Calculated properties

crystal, symmetry, system, method, result
tetragonal TiZrPb₂O₆, P4/mmm, at p = 3 GPa, GGA-PBE, directional harmonic mean hole mass ⟨1/mh*⟩⁻¹ 0.457 mₑ
monoclinic SnVS₃Se, P2₁/m, -, PBE+D3(BJ), minimum first-shell distance around Sn 2.541 angstrom; largest Sn–ligand distance in the first coordination shell 2.715 angstrom
trigonal Hg₂SSe, P3m1, -, Stillinger-Weber (force field), single-crystal elastic constant C44 19.15 GPa; Poisson's ratio (Hill) 0.340; polycrystalline P-wave velocity 3.313 km/s; S-wave velocity of the polycrystalline material 1.631 km/s; Debye temperature (elastic) 182.7 K
trigonal MoZrHf₂N₄, P3m1, -, PET-OMAD-S (machine-learned potential), polycrystalline shear modulus in the Voigt-Reuss-Hill approximation 128.5 GPa; VRH Young's modulus 330.3 GPa; single-crystal elastic constant C11 391.3 GPa; single-crystal elastic constant C12 131.4 GPa; single-crystal elastic constant C13 196.1 GPa; single-crystal elastic constant C33 524.0 GPa